Simulation summary

## hexagonal molybdenum disilicide(0001) surface, 13.1 Å film
PW91 results
work function: 4.20 eV
observed: MoSi2 (I4/mmm): work function 4.5 eV

## TiWRh2 (P4/mmm), (110) surface, 3.9 Å film
rev-vdW-DF2 results
remark: doubtful
density of states within about 0.2 eV of the Fermi level: 0.570 states/eV per atom

## CsLaCdN2 (Cmc21)
PET-MAD-S 1.6 (machine-learned potential) results
energy of formation: -0.43 eV/atom

## Na3Li3Cl4Br2 (C2/m)
PET-MAD-S 1.6 (machine-learned potential) results
bulk modulus: 28 GPa

## GeSi2 (P3m1), (11-20) surface, 7.8 Å film, hydrogen-capped
GGA-PBE results
electron affinity: 3.42 eV

## Bi3SbSe2Te4 (Cm), sheet, 2 layers
PBEsol+D3(BJ) results
remark: doubtful
electron affinity: 5.54 eV

## SiO2 (silicon dioxide) (I-4), (110) surface plane, 12.3 Å film
GGA-PBE results
calculated band gap: 3.99 eV
observed: bulk SiO2 (phase not stated): band gap 8.6 eV (bulk)

## PbGeS2, 2D sheet
r²SCAN results
electron affinity: 2.93 eV

## matlockite-type SrFBr(100) surface, 6.3 Å film
GLLB-SC results
calculated band gap: 8.64 eV

## chalcopyrite AgInSe2 (I-42d), (110) surface, 6.6 Å film
PET-OMAD-S+D3(BJ) (machine-learned potential) results
surface energy: 0.55 J/m2

## AlInGaSb3 (P1)
r²SCAN results
density: 5.142 g/cm³
mean distance to the nearest neighbour: 2.686 Å
lattice constant a: 7.674 Å
lattice constant b: 7.675 Å
lattice constant c: 8.533 Å
mean distance from In to its 4 nearest neighbours: 2.822 Å

## NiAgCu4(010) surface (Cm), 5.5 Å film
GGA-PBE results
mean distance to the nearest neighbour: 2.537 Å
distance between the film's outermost nuclei: 4.018 Å
shortest distance between two atoms: 2.476 Å